Within PBEsol on r²SCAN+rVV10 geometries, a free-standing (101)-oriented anatase TiO2 film (I41/amd, 4 cation layers thick) (2×1 cell, with 1 NH3 taken up on each face per 39 Å² cell) (remark: not checked against measurements; these methods wrongly put other TiO2 phases below rutile) is found to have an energy relative to bulk rutile (P42/mnm) and isolated NH3 at 0 K of -13.0 meV per cation and a parent-crystal energy referenced to the bulk P42/mnm rutile phase of -63.4 meV per cation.